Formula	System	Functional	Remark	Co 2p3/2 XPS peak position on a Fermi-referenced binding-energy scale calibrated with one measured line [eV]
pristine Co(0001)	surface Co atom (bonded to 9 Co, and to N and F of the adsorbate; 0.3 Å above the adsorbate-free surface's top heavy atom) beside reacted NF3 (split into N (on Co) and 3 × F (on Co)), adsorbed at a surface density of 1.19 × 10¹⁴ per cm²	RPBE ΔSCF on r2SCAN+rVV10 geometries	its lab check passed, but had no case like this; its calibration, in a metal, may not carry over; other products may be lower; about the mean of a spin-split line	778.11